Calculated properties

Compound; Symmetry; Case; Method; Remark; Result; measured
tetragonal intermetallic CdPbBi2; P-4m2; at 2 GPa; SCAN; -; "density of states within about 0.2 eV of the Fermi level 0.260 states/eV per atom; mean Fermi velocity 5.246 10⁵ m/s"; -
tetragonal intermetallic Fe2IrNi5; I4/mmm; -; optB88-vdW; -; "density of states within about 0.2 eV of the Fermi level 0.873 states/eV per atom; spin polarisation near the Fermi level -35.83 %; largest spin moment on one atom 2.912 μB"; -
orthorhombic intermetallic TiMoAl4; F222; -; DFT-LDA; -; "density of states within about 0.2 eV of the Fermi level 1.123 states/eV per atom; spin polarisation near the Fermi level 1.19 %; largest spin moment on one atom 0.173 μB"; -
B1 cadmium monosulfide; -; -; B3LYP; -; calculated smallest direct gap 3.149 eV; CdS (P63mc): band gap 2.4 eV (bulk)
zinc-blende MgSe; F-43m; -; DFT (PBEsol); -; volume 26.2 Å³/atom; -
monoclinic intermetallic AuAg7InBi; Pm; -; vdW-DF-C09; -; density of states within about 0.2 eV of the Fermi level 0.280 states/eV per atom; -
wurtzite CdTe; P63mc; -; DFT (PBE); -; hole mass (harmonic mean over directions) 0.189 m_e; CdTe (F-43m): hole mass 0.63 m_e
rhombohedral yttrium scandium indium nitride Y2Sc2InN5; R3m; -4.5% biaxial strain in the (11-20) plane; DFT (PBE); -; volume 12.3 Å³/atom; -
rutile WO2; P42/mnm; -; DFT (r2SCAN); -; density of states within about 0.2 eV of the Fermi level 0.269 states/eV per atom; -
orthorhombic niobium molybdenum oxide Nb3MoO8; Cmmm; -; DFT (PBEsol); doubtful; energy of formation -2.48 eV/atom; -
ZrVS2Te2; P3m1; -; PBE+D3(BJ); -; "density of states within about 0.2 eV of the Fermi level 0.614 states/eV per atom; spin polarisation near the Fermi level -30.11 %; largest spin moment on one atom 0.352 μB"; -
NbW3S8; Pmm2; +2.4% uniaxial strain along [001]; PBE+D3(BJ); -; "longest distance from S to its first shell of neighbours 2.472 Å; mean transverse strain -0.356 %"; -